We ran phonons alone in PBEsol, at 300 K on rhombohedral Zr2B2C (R-3m) and found that its electron mean free path λ (300 K) is 40.6 nm.
We ran phonons alone in PBEsol, at 300 K on tetragonal CuCaSbF (P4/nmm) and found that its electron mean free path λ (300 K) is 6.1 nm.
When tetragonal rubidium beryllium antimonide RbBe2Sb2 (I4/mmm) is calculated with phonons alone in PBEsol, at 300 K, the electron mean free path λ (300 K) is 8.1 nm.
When ScTi2N3 (P-3m1) is calculated with phonons alone in PBEsol, at 300 K, the electron mean free path λ (300 K) is 5.6 nm.
We ran phonons alone in PBEsol, at 300 K on tetragonal intermetallic RhIrAl2 (P4/mmm) and found that its electron mean free path λ (300 K) is 59.7 nm.
When trigonal La2PI2 (P-3m1) is calculated with phonons alone in PBEsol, at 300 K, the electron mean free path λ (300 K) is 8.6 nm.
When hexagonal intermetallic RuIr (P-6m2) is calculated with phonons alone in PBEsol, at 300 K, the electron mean free path λ (300 K) is 7.0 nm.
When tetragonal ThSbSe (P4/nmm) is calculated with phonons alone in PBEsol, at 300 K, the electron mean free path λ (300 K) is 11.5 nm.